WTi₄ (C2/m); HSE03; DOS near E_F (about ±0.2 eV): 1.044 states/eV per atom; shear modulus (VRH average): 58.00 GPa; Young's modulus (Voigt–Reuss–Hill average): 153.1 GPa; ν_VRH: 0.320; polycrystalline longitudinal elastic wave velocity v_l: 5.427 km s⁻¹; transverse acoustic velocity v_T in polycrystalline form: 2.794 km s⁻¹
CaLa (P-6m2); LDA; DOS near E_F (about ±0.2 eV): 1.445 states/eV per atom; average v_F: 2.594 10⁵ m/s
NbCu₄ (I4/m); TM; DOS near E_F (about ±0.2 eV): 0.650 states/eV per atom
ordered Si₀.₅Ge₀.₃₇₅Sn₀.₁₂₅ (Cm), under biaxial strain of -3% in the (001) plane; PBEsol; DOS near E_F (about ±0.2 eV): 0.076 states/eV per atom; E_strain: 17.15 meV per atom; mean biaxial stress (tension positive): -4.013 GPa
MgRh₂In (Fm3̄m); HSEsol; DOS near E_F (about ±0.2 eV): 0.253 states/eV per atom; average v_F: 9.089 10⁵ m/s
YHfN₂ (R3̄m); HSE06; DOS near E_F (about ±0.2 eV): 0.184 states/eV per atom; average v_F: 10.34 10⁵ m/s; shear modulus (VRH average): 169.2 GPa; Young's modulus (Voigt–Reuss–Hill average): 406.1 GPa; elastic tensor component C11: 445.9 GPa; elastic tensor component C12: 106.7 GPa
PtNiGeSi (Pmm2), at a pressure of 7.5 GPa; HSEsol; DOS near E_F (about ±0.2 eV): 0.168 states/eV per atom; average v_F: 7.934 10⁵ m/s
SrLa₂ (I4/mmm); r2SCAN; DOS near E_F (about ±0.2 eV): 1.200 states/eV per atom; average v_F: 2.915 10⁵ m/s; intraband plasma frequency ω_p (isotropic average): 2.899 eV; ħω_p,ab: 3.246 eV; bare c-axis plasma frequency ω_p,c: 2.034 eV; orientationally averaged ρλ figure of merit: 19.88 10⁻¹⁶ Ω m²
HfTi₂Al₄ (I4/mmm); r2SCAN; DOS near E_F (about ±0.2 eV): 0.666 states/eV per atom
Zr₂MoAu (Fm3̄m), under biaxial strain of +3% in the (001) plane; MS-PBEl; DOS near E_F (about ±0.2 eV): 0.827 states/eV per atom; average v_F: 3.768 10⁵ m/s; E_strain: 19.07 meV per atom; mean biaxial stress (tension positive): 5.665 GPa
La₂NiAg (R3m); r2SCAN; DOS near E_F (about ±0.2 eV): 0.806 states/eV per atom; average v_F: 3.068 10⁵ m/s
ordered ZrSiTe₀.₅Se₀.₅ (P4mm), under biaxial strain of +2% in the (110) plane; LAK; DOS near E_F (about ±0.2 eV): 0.153 states/eV per atom
YMg2Si2 (C2/m); r2SCAN; DOS near E_F (about ±0.2 eV): 0.396 states/eV per atom; intraband plasma frequency ω_p (isotropic average): 4.916 eV; orientationally averaged ρλ figure of merit: 15.08 10⁻¹⁶ Ω m²
CaNiSi₂ (P6₃/mmc); SOGGA; DOS near E_F (about ±0.2 eV): 0.321 states/eV per atom
ScRhFeCd (F4̄3m); r2SCAN; DOS near E_F (about ±0.2 eV): 1.382 states/eV per atom; average v_F: 1.847 10⁵ m/s; spin polarisation near the Fermi level: -64.74 %; largest on-site spin moment: 2.962 Bohr magnetons
Pd₃Au (I4/mmm), at a pressure of 8 GPa; HISS (remark: doubtful: it relaxed to a cell whose proportions differ from the given one's by over 8%); DOS near E_F (about ±0.2 eV): 0.649 states/eV per atom; average v_F: 5.385 10⁵ m/s
CaRu₂GeAs (I4mm), under biaxial strain of +1% in the (100) plane; r2SCAN-L; DOS near E_F (about ±0.2 eV): 0.558 states/eV per atom; E_strain: 1.510 meV per atom; mean biaxial stress (tension positive): 1.679 GPa
Sc2RuIr (P4/mmm); r2SCAN+SOC (remark: doubtful); DOS near E_F (about ±0.2 eV): 0.432 states/eV per atom; average v_F: 6.336 10⁵ m/s
D022 TaNi₃, (001) in-plane biaxial strain of -3.6%, no out-of-plane cell relaxation; r2SCAN; DOS near E_F (about ±0.2 eV): 0.341 states/eV per atom; average v_F: 4.751 10⁵ m/s; E_strain: 59.67 meV per atom; mean biaxial stress (tension positive): -24.17 GPa
CaIr₂SiGe (I4mm); optPBE-vdW; DOS near E_F (about ±0.2 eV): 0.279 states/eV per atom
La₂NiN₂ (I4/mmm); r2SCAN; DOS near E_F (about ±0.2 eV): 0.230 states/eV per atom
CdGeN2 (R3m); rev-vdW-DF2; DOS near E_F (about ±0.2 eV): 0.141 states/eV per atom
IrCu2Al (I4/mmm); LDA; DOS near E_F (about ±0.2 eV): 0.490 states/eV per atom; average v_F: 5.366 10⁵ m/s
Sc₆TaVO₂ (Fm3̄m); HSE06; DOS near E_F (about ±0.2 eV): 0.626 states/eV per atom; spin polarisation near the Fermi level: -29.74 %; largest on-site spin moment: 3.175 Bohr magnetons
NiCuAs₂ (P3̄m1); MS2; DOS near E_F (about ±0.2 eV): 0.350 states/eV per atom; average v_F: 7.067 10⁵ m/s
LaGeAl (P6̄m2); LDA; DOS near E_F (about ±0.2 eV): 0.177 states/eV per atom; average v_F: 4.164 10⁵ m/s
TiSnTaSe₆ (P3m1), under biaxial strain of +2% in the (101̄0) plane; r2SCAN+D3(BJ); DOS near E_F (about ±0.2 eV): 0.337 states/eV per atom; E_strain: 4.754 meV per atom; mean biaxial stress (tension positive): 1.561 GPa
CoNi₃ (R3̄m), under biaxial strain of +1.6% in the (0001) plane; HISS (remark: doubtful: it relaxed to a cell whose proportions differ from the given one's by over 8%); DOS near E_F (about ±0.2 eV): 0.278 states/eV per atom; spin polarisation near the Fermi level: -25.23 %; largest on-site spin moment: 1.997 Bohr magnetons; E_strain: 4.051 meV per atom; mean biaxial stress (tension positive): 3.212 GPa [measured: unstrained CoNi3 (Fm-3m): ordered moment = 1.9 μB (for Co, neutron diffraction)]
Ti₂WAl (Fm3̄m); LDA (VWN); DOS near E_F (about ±0.2 eV): 0.709 states/eV per atom; average v_F: 3.104 10⁵ m/s
WZn2Ag (P4/mmm); PBEsol; DOS near E_F (about ±0.2 eV): 0.297 states/eV per atom; elastic tensor component C11: 338.5 GPa; elastic tensor component C12: 60.15 GPa; elastic tensor component C13: 117.9 GPa; elastic tensor component C33: 195.7 GPa; elastic tensor component C44: 74.11 GPa
ε-Mn₄N; r2SCAN+rVV10; DOS near E_F (about ±0.2 eV): 0.856 states/eV per atom; spin polarisation near the Fermi level: -63.11 %; largest on-site spin moment: 3.890 Bohr magnetons [measured: ordered moment = 0.9 μB (for Mn, face-centre site)]
NbAg₄ (I4/m); WC; DOS near E_F (about ±0.2 eV): 1.023 states/eV per atom